Sr16Y7Bi8RhO48 in P-1, No. 2 | r2SCANh | volume per atom: 14.5 Å³/atom
AlV3O9 (aluminum vanadium oxide) in C2/c, No. 15, (100)-oriented surface | the study of adsorption in HSE06+D4 (starting from r2SCAN's structures) | ΔE_ads(NH3) at the HSE06-D4 level: -1.72 eV
CaLaCoNbO6 in Pc, No. 7 | r²SCAN | bulk modulus: 159 GPa
SrNb2O4 in Pbcm | r²SCAN | ΔHf: -2.87 eV/atom